Relaxed structures from a DFT study of MoCl5 adsorbed on bare rutile TiO2(110)

They can include metastable forms and reference structures, such as a clean host or a free molecule. Learned potentials proposed many of the starting structures, and made any amorphous part.

A slab (Cl5H12MoO78Ti36, net moment 1 μB), relaxed in r2SCAN+rVV10 with the first 54 atoms held:
132
Lattice="10.9719 0 0 3.3121 10.4601 0 0 0 31" pbc="T T F"
H 0.693 0.504 5
H 3.074 2.247 5
H 5.455 3.991 5
H 7.835 5.734 5
H 10.216 7.477 5
H 12.597 9.221 5
H 6.201 1.511 5.433
O 2.484 1.582 5.391
O 4.865 3.325 5.391
H 8.581 3.255 5.433
H 10.962 4.998 5.433
O 7.245 5.068 5.391
H 2.371 6.741 5.433
O 9.626 6.812 5.391
H 4.751 8.485 5.433
O 12.007 8.555 5.391
H 7.132 10.228 5.433
O 3.415 10.299 5.391
O 6.676 0.872 6.001
O 9.057 2.615 6.001
O 11.438 4.358 6.001
O 2.846 6.102 6.001
O 5.227 7.845 6.001
O 7.608 9.588 6.001
Ti 0 0 7.27
Ti 5.486 0 7.27
O 9.032 0.152 7.27
O 4.321 1.591 7.27
Ti 2.381 1.743 7.27
Ti 7.867 1.743 7.27
O 11.413 1.895 7.27
O 6.701 3.335 7.27
Ti 4.761 3.487 7.27
Ti 10.247 3.487 7.27
O 2.821 3.639 7.27
O 9.082 5.078 7.27
Ti 1.656 5.23 7.27
Ti 7.142 5.23 7.27
O 5.202 5.382 7.27
O 11.463 6.821 7.27
Ti 4.037 6.973 7.27
Ti 9.523 6.973 7.27
O 7.583 7.125 7.27
O 2.871 8.565 7.27
Ti 6.417 8.717 7.27
Ti 11.903 8.717 7.27
O 9.963 8.869 7.27
O 5.252 10.308 7.27
O 6.676 0.872 8.538
O 9.057 2.615 8.538
O 11.438 4.358 8.538
O 2.846 6.102 8.538
O 5.227 7.845 8.538
O 7.608 9.588 8.538
O 0.031 0.005 9.32
O 2.384 1.723 9.316
O 4.765 3.47 9.294
O 7.163 5.223 9.298
O 9.537 6.965 9.295
O 11.933 8.719 9.292
Ti 5.943 4.336 10.442
Ti 10.759 7.877 10.419
O 8.634 0.716 10.548
Ti 3.527 2.558 10.466
Ti 9.063 2.599 10.543
O 7.129 2.775 10.534
O 2.425 4.197 10.548
O 9.497 4.515 10.538
O 4.804 5.924 10.528
Ti 2.855 6.107 10.528
Ti 8.354 6.101 10.473
O 11.888 6.261 10.536
O 3.295 7.989 10.543
O 9.573 9.421 10.549
Ti 13.187 9.634 10.543
O 4.741 1.022 10.565
O 11.007 2.457 10.561
O 7.189 7.668 10.551
O 5.681 9.733 10.586
Ti 1.179 0.824 10.65
Ti 6.683 0.866 10.694
Ti 11.449 4.345 10.664
Ti 5.248 7.83 10.699
Ti 7.621 9.581 10.684
O 4.811 3.476 11.819
O 7.155 5.223 11.84
O 9.534 6.964 11.837
O 11.898 8.704 11.818
O 2.403 1.749 11.873
O 3.318 10.44 11.856
O 6.684 0.875 12.541
O 9.039 2.623 12.503
O 11.428 4.373 12.53
O 2.884 6.13 12.479
O 5.25 7.811 12.544
O 7.635 9.563 12.543
Ti 4.777 3.462 13.604
Ti 7.153 5.225 13.634
Ti 9.552 6.953 13.631
Ti 11.911 8.727 13.606
Ti 1.802 5.335 13.719
Ti 2.354 1.769 13.776
Ti 10.119 3.377 13.775
O 2.87 3.665 13.776
O 9.026 0.095 13.882
O 4.32 1.64 13.936
O 11.425 1.885 13.865
O 11.455 6.816 13.907
O 2.837 8.556 13.886
O 5.258 10.357 13.928
Ti 7.827 1.703 14.023
O 6.697 3.367 13.959
O 9.097 5.089 13.952
O 5.256 5.343 13.956
Ti 4.101 6.987 14.021
O 7.631 7.068 13.975
Ti 6.449 8.72 14.014
O 10.003 8.807 13.962
Ti 8.79 10.446 14.018
Ti 3.318 10.413 14.104
O 9.095 2.6 15.027
O 2.835 6.064 15.008
O 6.678 0.85 15.099
O 5.239 7.862 15.093
O 7.614 9.588 15.091
O 11.549 4.287 15.171
Cl 2.371 2.217 16.334
Cl 14.181 10.357 16.309
Mo 11.897 4.197 16.9
Cl 10.629 6.076 17.327
Cl 2.676 4.975 18.055
Cl 10.64 2.892 18.184

A slab (Cl5H12MoO78Ti36, net moment 1 μB), relaxed in r2SCAN+rVV10 with the first 54 atoms held:
132
Lattice="10.9719 0 0 3.3121 10.4601 0 0 0 31" pbc="T T F"
H 0.693 0.504 5
H 3.074 2.247 5
H 5.455 3.991 5
H 7.835 5.734 5
H 10.216 7.477 5
H 12.597 9.221 5
H 6.201 1.511 5.433
O 2.484 1.582 5.391
O 4.865 3.325 5.391
H 8.581 3.255 5.433
H 10.962 4.998 5.433
O 7.245 5.068 5.391
H 2.371 6.741 5.433
O 9.626 6.812 5.391
H 4.751 8.485 5.433
O 12.007 8.555 5.391
H 7.132 10.228 5.433
O 3.415 10.299 5.391
O 6.676 0.872 6.001
O 9.057 2.615 6.001
O 11.438 4.358 6.001
O 2.846 6.102 6.001
O 5.227 7.845 6.001
O 7.608 9.588 6.001
Ti 0 0 7.27
Ti 5.486 0 7.27
O 9.032 0.152 7.27
O 4.321 1.591 7.27
Ti 2.381 1.743 7.27
Ti 7.867 1.743 7.27
O 11.413 1.895 7.27
O 6.701 3.335 7.27
Ti 4.761 3.487 7.27
Ti 10.247 3.487 7.27
O 2.821 3.639 7.27
O 9.082 5.078 7.27
Ti 1.656 5.23 7.27
Ti 7.142 5.23 7.27
O 5.202 5.382 7.27
O 11.463 6.821 7.27
Ti 4.037 6.973 7.27
Ti 9.523 6.973 7.27
O 7.583 7.125 7.27
O 2.871 8.565 7.27
Ti 6.417 8.717 7.27
Ti 11.903 8.717 7.27
O 9.963 8.869 7.27
O 5.252 10.308 7.27
O 6.676 0.872 8.538
O 9.057 2.615 8.538
O 11.438 4.358 8.538
O 2.846 6.102 8.538
O 5.227 7.845 8.538
O 7.608 9.588 8.538
O 0.045 0.007 9.308
O 2.378 1.717 9.308
O 4.778 3.472 9.284
O 7.174 5.229 9.303
O 9.534 6.955 9.306
O 11.932 8.704 9.284
Ti 5.956 4.334 10.418
Ti 10.744 7.865 10.42
O 8.634 0.713 10.506
Ti 3.51 2.527 10.489
Ti 9.063 2.582 10.492
O 7.129 2.768 10.536
O 2.412 4.199 10.519
Ti 11.471 4.364 10.544
O 9.504 4.507 10.544
O 4.802 5.928 10.534
O 11.888 6.252 10.539
O 9.575 9.42 10.543
Ti 13.211 9.637 10.492
O 4.76 1.02 10.562
O 11.006 2.464 10.573
Ti 2.877 6.102 10.571
Ti 8.355 6.088 10.55
O 7.192 7.672 10.555
O 3.296 7.98 10.551
O 5.688 9.725 10.589
Ti 1.219 0.85 10.731
Ti 6.69 0.858 10.678
Ti 5.257 7.834 10.682
Ti 7.622 9.576 10.667
O 4.771 3.505 11.793
O 11.902 8.724 11.798
O 2.419 1.752 11.855
O 7.165 5.222 11.862
O 9.54 6.962 11.87
O 3.307 10.436 11.855
O 6.727 0.86 12.543
O 9.027 2.545 12.464
O 11.46 4.371 12.509
O 2.869 6.08 12.514
O 5.249 7.809 12.538
O 7.652 9.572 12.536
Ti 10.308 3.294 13.463
Ti 4.76 3.476 13.56
Ti 11.931 8.737 13.567
Ti 7.108 5.235 13.71
Ti 9.56 7.013 13.71
O 6.674 3.319 13.825
Ti 1.804 5.335 13.829
O 11.497 6.841 13.835
O 9.044 0.124 13.887
O 4.354 1.63 13.865
O 11.441 1.875 13.855
O 2.841 3.638 13.862
O 9.125 5.043 13.944
O 5.228 5.333 13.916
O 7.642 7.074 13.913
O 2.849 8.554 13.868
O 10.026 8.841 13.93
O 5.254 10.331 13.911
Ti 7.809 1.71 13.994
Ti 4.106 7.002 14.008
Ti 6.447 8.728 13.989
Ti 8.796 10.438 13.99
Ti 2.447 1.738 14.073
Ti 3.324 10.393 14.088
O 2.853 6.093 15.041
O 6.688 0.883 15.084
O 9.127 2.746 15.055
O 5.261 7.846 15.078
O 7.633 9.587 15.069
O 11.243 4.38 15.176
Mo 9.642 4.439 15.943
Cl 2.512 1.887 16.283
Cl 7.266 4.925 16.251
Cl 14.156 10.374 16.294
Cl 9.873 6.788 16.386
Cl 9.861 3.678 18.041
